Relaxed structures from a DFT study of CH3C(CH3)NCCH3 adsorbed on Al-terminated Ni2Al3(10-11)

They can include metastable forms and reference structures, such as a clean host or a free molecule. Learned potentials proposed many of the starting structures, and made any amorphous part.

A slab (Al60C5H9NNi30), relaxed in rev-vdW-DF2 with the first 50 atoms held:
105
Lattice="11.7163 0 0 -5.5533 10.3166 0 0 0 27.5" pbc="T T F"
Al 5.361 1.13 6
Al 1.908 3.193 6
Al -1.546 5.256 6
Al 6.716 7.32 6
Al 3.262 9.383 6
Al 2.685 0.572 6.108
Al 8.154 1.882 6.054
Al -0.769 2.635 6.108
Al 4.7 3.946 6.054
Al 7.493 4.698 6.108
Al 1.246 6.009 6.054
Al 4.039 6.762 6.108
Al -2.208 8.072 6.054
Al 0.585 8.825 6.108
Al 6.055 10.136 6.054
Ni 9.837 0.777 7.418
Ni 6.383 2.841 7.418
Ni 2.929 4.904 7.418
Ni -0.524 6.967 7.418
Ni -3.978 9.031 7.418
Ni 7.162 0.221 7.528
Ni 3.708 2.284 7.528
Ni 0.254 4.348 7.528
Ni -3.2 6.411 7.528
Ni 5.063 8.474 7.528
Al 2.598 0.427 8.839
Al -0.856 2.49 8.839
Al 7.407 4.553 8.839
Al 3.953 6.617 8.839
Al 0.499 8.68 8.839
Al 5.391 1.179 8.892
Al 8.184 1.932 8.946
Al 1.937 3.243 8.892
Al 4.73 3.995 8.946
Al -1.517 5.306 8.892
Al 1.276 6.059 8.946
Al 6.746 7.369 8.892
Al -2.178 8.122 8.946
Al 3.292 9.433 8.892
Al 6.085 10.185 8.946
Ni 7.074 0.074 10.257
Ni 3.62 2.138 10.257
Ni 0.166 4.201 10.257
Ni -3.287 6.264 10.257
Ni 4.975 8.328 10.257
Ni 0.945 1.582 10.366
Ni 9.207 3.645 10.366
Ni 5.753 5.708 10.366
Ni 2.299 7.771 10.366
Ni -1.155 9.835 10.366
Al 4.655 3.866 11.645
Al 1.183 5.914 11.615
Al -2.268 7.994 11.629
Al 2.612 0.437 11.684
Al 8.119 1.787 11.651
Al -0.864 2.491 11.71
Al 7.418 4.577 11.715
Al 3.975 6.655 11.729
Al 0.5 8.7 11.688
Al 5.991 10.02 11.707
Al 5.421 1.227 11.761
Al 1.96 3.277 11.753
Al -1.5 5.342 11.765
Al 6.777 7.408 11.793
Al 3.306 9.457 11.832
Ni 0.857 1.437 13.127
Ni 2.157 7.565 13.121
Ni 9.084 3.474 13.2
Ni 2.946 4.942 13.235
Ni 5.638 5.565 13.233
Ni -0.506 7.056 13.24
Ni -3.921 9.139 13.222
Ni -1.231 9.663 13.174
Ni 9.941 0.798 13.349
Ni 6.456 2.923 13.268
Al 2.755 0.638 14.423
Al 8.044 1.603 14.434
Al 4.545 3.657 14.411
Al 1.043 5.725 14.377
Al -2.393 7.847 14.389
Al 0.648 8.857 14.437
Al 5.405 1.091 14.46
Al -0.739 2.725 14.454
Al 1.892 3.16 14.472
Al 7.497 4.786 14.489
Al -1.608 5.274 14.473
Al 3.924 6.657 14.486
Al 6.665 7.395 14.562
Al 3.282 9.302 14.588
Al 6.151 10.152 14.708
C 4.264 8.031 15.902
N 5.686 8.338 15.918
C 6.197 9.544 16.64
H -3.476 8.748 16.726
H 9.799 0.119 17.121
H 2.631 7.197 17.062
C 3.626 7.646 17.238
C -4.217 9.258 17.364
C 5.236 10.27 17.568
H -3.762 10.191 17.731
H -0.502 0.942 17.803
H 4.245 6.893 17.759
H 3.469 8.483 17.935
H -4.402 8.597 18.234
H 5.101 9.735 18.528

A slab (Al60C5H9NNi30), relaxed in rev-vdW-DF2 with the first 50 atoms held:
105
Lattice="11.7163 0 0 -5.5533 10.3166 0 0 0 27.5" pbc="T T F"
Al 5.361 1.13 6
Al 1.908 3.193 6
Al -1.546 5.256 6
Al 6.716 7.32 6
Al 3.262 9.383 6
Al 2.685 0.572 6.108
Al 8.154 1.882 6.054
Al -0.769 2.635 6.108
Al 4.7 3.946 6.054
Al 7.493 4.698 6.108
Al 1.246 6.009 6.054
Al 4.039 6.762 6.108
Al -2.208 8.072 6.054
Al 0.585 8.825 6.108
Al 6.055 10.136 6.054
Ni 9.837 0.777 7.418
Ni 6.383 2.841 7.418
Ni 2.929 4.904 7.418
Ni -0.524 6.967 7.418
Ni -3.978 9.031 7.418
Ni 7.162 0.221 7.528
Ni 3.708 2.284 7.528
Ni 0.254 4.348 7.528
Ni -3.2 6.411 7.528
Ni 5.063 8.474 7.528
Al 2.598 0.427 8.839
Al -0.856 2.49 8.839
Al 7.407 4.553 8.839
Al 3.953 6.617 8.839
Al 0.499 8.68 8.839
Al 5.391 1.179 8.892
Al 8.184 1.932 8.946
Al 1.937 3.243 8.892
Al 4.73 3.995 8.946
Al -1.517 5.306 8.892
Al 1.276 6.059 8.946
Al 6.746 7.369 8.892
Al -2.178 8.122 8.946
Al 3.292 9.433 8.892
Al 6.085 10.185 8.946
Ni 7.074 0.074 10.257
Ni 3.62 2.138 10.257
Ni 0.166 4.201 10.257
Ni -3.287 6.264 10.257
Ni 4.975 8.328 10.257
Ni 0.945 1.582 10.366
Ni 9.207 3.645 10.366
Ni 5.753 5.708 10.366
Ni 2.299 7.771 10.366
Ni -1.155 9.835 10.366
Al 4.675 3.866 11.638
Al 1.209 5.919 11.648
Al -2.269 7.998 11.648
Al 5.998 10.083 11.633
Al 2.595 0.449 11.712
Al 8.095 1.78 11.674
Al -1.48 5.367 11.703
Al 3.97 6.626 11.711
Al 0.522 8.722 11.727
Al 3.333 9.472 11.74
Al 5.403 1.227 11.756
Al -0.808 2.546 11.778
Al 1.986 3.276 11.772
Al 7.432 4.613 11.768
Al 6.751 7.432 11.768
Ni 9.106 3.471 13.11
Ni 9.857 0.871 13.247
Ni 6.45 2.894 13.244
Ni -0.48 7.045 13.218
Ni 2.182 7.591 13.198
Ni -1.263 9.652 13.201
Ni 0.805 1.383 13.283
Ni 2.986 4.998 13.276
Ni 5.636 5.5 13.269
Ni -3.923 9.125 13.271
Al -1.572 5.214 14.335
Al 5.801 9.753 14.347
Al 2.786 0.721 14.434
Al 5.5 1.043 14.439
Al 4.486 3.554 14.37
Al 1.075 5.767 14.438
Al 4.116 6.929 14.434
Al -2.345 7.804 14.437
Al 3.105 9.472 14.397
Al 1.794 3.224 14.461
Al 6.786 7.247 14.458
Al 0.554 8.784 14.527
Al 8.112 1.824 14.642
Al -0.855 2.553 14.728
Al 7.427 4.601 14.666
N 8.686 2.756 16.304
C 8.05 3.907 16.47
C 10.048 2.413 16.747
H 9.527 0.283 16.779
C 10.116 1.018 17.349
H -0.977 4.433 17.28
H 11.158 0.658 17.397
C -0.931 3.398 17.649
H -2.969 5.641 17.599
H 0.133 3.113 17.667
C 8.124 4.74 17.723
H 7.105 5.11 17.931
H 9.718 1.023 18.381
H 8.472 4.183 18.602
H -1.289 3.376 18.694

A slab (Al60C5H9NNi30), relaxed in rev-vdW-DF2 with the first 50 atoms held:
105
Lattice="11.7163 0 0 -5.5533 10.3166 0 0 0 27.5" pbc="T T F"
Al 5.361 1.13 6
Al 1.908 3.193 6
Al -1.546 5.256 6
Al 6.716 7.32 6
Al 3.262 9.383 6
Al 2.685 0.572 6.108
Al 8.154 1.882 6.054
Al -0.769 2.635 6.108
Al 4.7 3.946 6.054
Al 7.493 4.698 6.108
Al 1.246 6.009 6.054
Al 4.039 6.762 6.108
Al -2.208 8.072 6.054
Al 0.585 8.825 6.108
Al 6.055 10.136 6.054
Ni 9.837 0.777 7.418
Ni 6.383 2.841 7.418
Ni 2.929 4.904 7.418
Ni -0.524 6.967 7.418
Ni -3.978 9.031 7.418
Ni 7.162 0.221 7.528
Ni 3.708 2.284 7.528
Ni 0.254 4.348 7.528
Ni -3.2 6.411 7.528
Ni 5.063 8.474 7.528
Al 2.598 0.427 8.839
Al -0.856 2.49 8.839
Al 7.407 4.553 8.839
Al 3.953 6.617 8.839
Al 0.499 8.68 8.839
Al 5.391 1.179 8.892
Al 8.184 1.932 8.946
Al 1.937 3.243 8.892
Al 4.73 3.995 8.946
Al -1.517 5.306 8.892
Al 1.276 6.059 8.946
Al 6.746 7.369 8.892
Al -2.178 8.122 8.946
Al 3.292 9.433 8.892
Al 6.085 10.185 8.946
Ni 7.074 0.074 10.257
Ni 3.62 2.138 10.257
Ni 0.166 4.201 10.257
Ni -3.287 6.264 10.257
Ni 4.975 8.328 10.257
Ni 0.945 1.582 10.366
Ni 9.207 3.645 10.366
Ni 5.753 5.708 10.366
Ni 2.299 7.771 10.366
Ni -1.155 9.835 10.366
Al 1.192 5.932 11.64
Al -2.258 7.978 11.622
Al 6.005 10.046 11.626
Al 2.605 0.438 11.682
Al 8.093 1.783 11.693
Al -0.843 2.519 11.686
Al 4.659 3.843 11.654
Al 7.41 4.552 11.724
Al 3.967 6.645 11.712
Al 0.52 8.714 11.728
Al 5.411 1.206 11.815
Al 1.964 3.288 11.766
Al -1.5 5.338 11.769
Al 6.767 7.402 11.758
Al 3.317 9.479 11.776
Ni 0.861 1.418 13.13
Ni 9.926 0.888 13.183
Ni 9.111 3.47 13.2
Ni 2.986 4.99 13.232
Ni 5.639 5.534 13.172
Ni 2.176 7.614 13.218
Ni -3.961 9.101 13.237
Ni -1.284 9.629 13.154
Ni -0.487 7.018 13.262
Ni 6.445 2.86 13.354
Al 2.69 0.578 14.422
Al 1.096 5.705 14.413
Al -2.413 7.773 14.372
Al 5.919 9.957 14.415
Al -0.689 2.682 14.45
Al 1.98 3.131 14.477
Al 4.582 3.748 14.456
Al 7.509 4.77 14.48
Al -1.563 5.222 14.483
Al 4.031 6.783 14.493
Al 6.636 7.335 14.458
Al 0.543 8.766 14.522
Al 3.333 9.37 14.472
Al 5.269 1.093 14.589
Al 8.148 1.72 14.598
C 7.861 0.148 15.865
N 0.903 10.048 15.868
C 5.419 0.503 16.573
H -1.502 9.109 16.57
H 9.644 0.248 17.099
H 6.66 2.233 17.088
C 8.563 0.064 17.221
C -1.162 9.926 17.232
H 3.502 0.184 17.539
C 5.844 1.621 17.5
H 4.982 2.289 17.663
H 2.894 9.371 17.66
H 8.197 0.788 17.964
H -0.732 9.447 18.135
H 6.158 1.244 18.492

A slab (Al60C5H9NNi30), relaxed in rev-vdW-DF2 with the first 50 atoms held:
105
Lattice="11.7163 0 0 -5.5533 10.3166 0 0 0 27.5" pbc="T T F"
Al 5.361 1.13 6
Al 1.908 3.193 6
Al -1.546 5.256 6
Al 6.716 7.32 6
Al 3.262 9.383 6
Al 2.685 0.572 6.108
Al 8.154 1.882 6.054
Al -0.769 2.635 6.108
Al 4.7 3.946 6.054
Al 7.493 4.698 6.108
Al 1.246 6.009 6.054
Al 4.039 6.762 6.108
Al -2.208 8.072 6.054
Al 0.585 8.825 6.108
Al 6.055 10.136 6.054
Ni 9.837 0.777 7.418
Ni 6.383 2.841 7.418
Ni 2.929 4.904 7.418
Ni -0.524 6.967 7.418
Ni -3.978 9.031 7.418
Ni 7.162 0.221 7.528
Ni 3.708 2.284 7.528
Ni 0.254 4.348 7.528
Ni -3.2 6.411 7.528
Ni 5.063 8.474 7.528
Al 2.598 0.427 8.839
Al -0.856 2.49 8.839
Al 7.407 4.553 8.839
Al 3.953 6.617 8.839
Al 0.499 8.68 8.839
Al 5.391 1.179 8.892
Al 8.184 1.932 8.946
Al 1.937 3.243 8.892
Al 4.73 3.995 8.946
Al -1.517 5.306 8.892
Al 1.276 6.059 8.946
Al 6.746 7.369 8.892
Al -2.178 8.122 8.946
Al 3.292 9.433 8.892
Al 6.085 10.185 8.946
Ni 7.074 0.074 10.257
Ni 3.62 2.138 10.257
Ni 0.166 4.201 10.257
Ni -3.287 6.264 10.257
Ni 4.975 8.328 10.257
Ni 0.945 1.582 10.366
Ni 9.207 3.645 10.366
Ni 5.753 5.708 10.366
Ni 2.299 7.771 10.366
Ni -1.155 9.835 10.366
Al 8.109 1.807 11.642
Al 4.662 3.847 11.632
Al 6.011 10.04 11.65
Al 2.613 0.442 11.724
Al -0.836 2.545 11.749
Al 1.967 3.279 11.748
Al 7.435 4.59 11.74
Al -1.481 5.384 11.697
Al 1.191 5.916 11.653
Al 3.966 6.639 11.698
Al -2.274 7.994 11.673
Al 0.498 8.685 11.688
Al 5.423 1.211 11.786
Al 6.77 7.396 11.797
Al 3.316 9.478 11.756
Ni 2.216 7.608 13.146
Ni 0.84 1.407 13.159
Ni 9.083 3.456 13.249
Ni 2.958 4.975 13.231
Ni 5.633 5.513 13.152
Ni -1.255 9.662 13.217
Ni 9.891 0.838 13.256
Ni 6.436 2.928 13.296
Ni -0.476 7.07 13.279
Ni -3.914 9.077 13.299
Al -1.354 5.133 14.322
Al 7.968 1.537 14.412
Al 1.807 3.222 14.438
Al 4.516 3.697 14.409
Al 0.693 8.951 14.413
Al 2.687 0.639 14.491
Al 5.308 1.139 14.499
Al 7.526 4.771 14.519
Al 1.17 5.863 14.469
Al 4.04 6.749 14.462
Al 6.609 7.331 14.511
Al -2.303 7.886 14.547
Al 3.344 9.309 14.46
Al 5.965 9.939 14.462
Al -0.777 2.576 14.558
C 7.621 6.252 15.967
N -2.841 6.939 16.226
H 5.697 5.82 16.847
H -1.03 8.662 16.882
C 6.73 6.004 17.188
C -2.117 6.833 17.315
H -0.012 7.28 17.397
C -0.986 7.784 17.544
H -2.541 4.781 17.768
H 7.004 5.146 17.823
H 6.699 6.902 17.834
C -2.253 5.705 18.291
H -1 8.145 18.586
H -1.288 5.543 18.791
H -3.003 5.894 19.076
